[ωB97M(2)//PBE0-D3(BJ)] the gas-phase reaction ZrCl3(NEtMe) → ZrHCl3 + MeN=CHMe (remark: not checked against measurements; the saddle lies below the separated products): enthalpy of activation at 298 K (one step) = 171.8 kJ/mol
[PBE0-D3(BJ)] gas-phase reaction SiF4 + NH3 → SiF3(NH2) + HF (remark: not checked against measurements; the barrier from the reactants' complex may be much higher): one-step barrier height in enthalpy at 298 K with respect to the free reactants = 92.0 kJ/mol, entropic term ΔS‡ of the one-step barrier at 298 K and 1 bar, measured from separated reactants = -137 J/(mol K)
[PBE0-D3(BJ)//ωB97X-D3(BJ)] gas-phase reaction HF + cyclo[OSiH2OSiH2] → HOSiH2OSiH2F, second reactant: a molecular model of a siloxane ring of two Si; surface modeled: silica (remark: not checked against measurements): enthalpy of the singlet transition state relative to the separated reactants at 298 K = 21.3 kJ/mol
[r²SCAN-D4//PBE0-D3(BJ)] gas-phase reaction La(OtBu)3 + H2O → La(OH)(OtBu)2 + tBuOH (remark: not checked against measurements; the saddle lies below the separated products; the reactants first form a complex; the barrier from the reactants' complex may be much higher): one-step barrier height in enthalpy at 298 K with respect to the free reactants = -66.0 kJ/mol
[PW6B95-D3(BJ)//ωB97X-D3(BJ)] gas-phase reaction Si(CH3)3(N(CH3)2) + Si(OCH3)(OSiH3)3 → Si(CH3)3(OSi(OSiH3)3) + N(CH3)3, second reactant: a molecular model of a methoxy group; surface modeled: silica (remark: not checked against measurements): enthalpy of the singlet transition state relative to the separated reactants at 298 K = 249.2 kJ/mol
[r²SCAN-D4//ωB97X-D3(BJ)] gas-phase ligand exchange MoO2(acac)2 + AlH3 → MoH(O)2(acac) + AlH2(acac), acac: acetylacetonate (remark: not checked against measurements): enthalpy of the singlet transition state relative to the separated reactants at 298 K = -77.1 kJ/mol
[PW6B95-D3(BJ)//ωB97X-D3(BJ)] gas-phase formation of Zn(CH₃)Cl and SiH₂ClCH₃ from Zn(CH₃)₂ and SiH₂Cl₂ via ligand exchange (remark: not checked against measurements): enthalpy of the singlet transition state relative to the separated reactants at 298 K = 85.4 kJ/mol
[PW6B95-D3(BJ)//ωB97X-D3(BJ)] gas-phase oxidative addition RhCp + CH3CH2I → Rh(C2H5)CpI (remark: the same calculation in ωB97M-V missed its lab check on activation energies; backside and radical paths weren't searched): enthalpic barrier at 298 K from infinitely separated reactants along the triplet reaction path = -56.2 kJ/mol
[rev-vdW-DF2//PBE0-D3(BJ)] gas-phase reaction Al(CH3)BrCl → AlCl + CH3Br (remark: the same calculation in ωB97M-V missed its lab check on main-group barriers): activation enthalpy at 298 K (one step) = 361.4 kJ/mol
[ωB97M(2)//PBE0-D3(BJ)] gas-phase reaction SiF(CH3)3 → SiF(CH2)(CH3) + CH4 (remark: the same calculation in ωB97M-V missed its lab check on main-group barriers): activation enthalpy at 298 K (one step) = 373.2 kJ/mol
[r²SCAN-D4//PBE0-D3(BJ)] the gas-phase reaction SiH3(SH) → SiH2 + H2S (remark: not checked against measurements; the saddle lies below the separated products): enthalpy of activation at 298 K (one step) = 245.1 kJ/mol
[PBE0-D3(BJ)//ωB97X-D3(BJ)] gas-phase oxidative-addition pathway from Mo(CO)₅ + CH₄ to MoH(CH₃)(CO)₅ (remark: the same calculation in ωB97M-V missed its lab check on activation energies): enthalpy of the singlet transition state relative to the separated reactants at 298 K = 106.2 kJ/mol
[PW6B95-D3(BJ)//ωB97X-D3(BJ)] gas-phase formation of Ga(CH₃)₂Cl and BCl₂CH₃ from Ga(CH₃)₃ and BCl₃ via ligand exchange (remark: not checked against measurements): enthalpy of the singlet transition state relative to the separated reactants at 298 K = 19.8 kJ/mol
[ωB97M(2)//PBE0-D3(BJ)] gas-phase reaction Zn(NMe2)2 + NH3 → Zn(NH2)(NMe2) + HNMe2 (remark: not checked against measurements; the barrier from the reactants' complex may be much higher): one-step barrier height in enthalpy at 298 K with respect to the free reactants = 4.2 kJ/mol
[PW6B95-D3(BJ)//ωB97X-D3(BJ)] gas-phase reaction Hf(MeCp)2(CH3)2 + cyclo[OSiH2OSiH2] → Hf(OSiH2OSiH2CH3)(MeCp)2(CH3), second reactant: a molecular model of a siloxane ring of two Si; surface modeled: silica (remark: not checked against measurements): enthalpy of the singlet transition state relative to the separated reactants at 298 K = -11.0 kJ/mol
[ωB97M(2)//PBE0-D3(BJ)] gas-phase reaction AsH2(NHtBu) → AsH + tBuNH2 (remark: not checked against measurements; the products need a change of spin): enthalpy of activation at 298 K (one step) = 185.5 kJ/mol
[r²SCAN-D4//ωB97X-D3(BJ)] gas-phase formation of HfHCl₃ and SiH₃SiH₂Cl from HfCl₄ and Si₂H₆ via ligand exchange (remark: not checked against measurements; the saddle lies below the separated products): enthalpy of the singlet transition state relative to the separated reactants at 298 K = 110.9 kJ/mol
[rev-vdW-DF2//PBE0-D3(BJ)] the gas-phase reaction Sc(MeCp)3 → Sc(cyclo[C(CH2)CHCHCHCH])(MeCp) + cyclo[C(CH3)CHCH2CHCH] (remark: the same calculation in ωB97M-V missed its lab check on main-group barriers; the saddle lies below the separated products; a bond opens before this saddle, over an unknown barrier): activation enthalpy at 298 K (one step) = 138.0 kJ/mol
[PBE0-D3(BJ)] gas-phase reaction AlH(CH3)Cl → AlCl + CH4 (remark: the same calculation in ωB97M-V missed its lab check on main-group barriers): activation enthalpy at 298 K (one step) = 319.8 kJ/mol, activation entropy at 298 K and 1 bar (one step) = 0 J/(mol K)
[PBE0-D3(BJ)//ωB97X-D3(BJ)] homogeneous gas-phase protolytic reaction between BCl₃ and N₂H₄ producing BCl₂NHNH₂ and HCl (remark: the same calculation in ωB97M-V missed its lab check on activation energies): enthalpy of the singlet transition state relative to the separated reactants at 298 K = -8.5 kJ/mol
[r²SCAN-D4//PBE0-D3(BJ)] gas-phase reaction GaH2(SiMe3) → GaH + SiHMe3 (remark: not checked against measurements): enthalpy of activation at 298 K (one step) = 126.3 kJ/mol
[r²SCAN-D4//PBE0-D3(BJ)] gas-phase reaction Co(EtCp)2 → Co(EtCp)(CH3) + cyclo[C(CH2)CHCHCHCH] (remark: the same calculation in ωB97M-V missed its lab check on main-group barriers; the saddle lies below the separated products; a ground state's spin is unsure; a bond opens before this saddle, over an unknown barrier; the products need a change of spin): activation enthalpy at 298 K (one step) = 241.9 kJ/mol
[r²SCAN-D4//PBE0-D3(BJ)] gas-phase reaction MoCp2H2 + H2 → MoCpH3 + CpH (remark: not checked against measurements; the saddle lies below the separated products; the products need a change of spin; oxidative addition wasn't searched): one-step barrier height in enthalpy at 298 K with respect to the free reactants = 202.6 kJ/mol
[PBE0-D3(BJ)//ωB97X-D3(BJ)] the gas-phase abstraction Al(CH3)2Cl + CH3 → Al(CH3)2 + CH3Cl (remark: the same calculation in ωB97M-V missed its lab check on activation energies; the saddle lies below the separated products): enthalpy of activation at 298 K (doublet pathway, from separated reactants) = 127.6 kJ/mol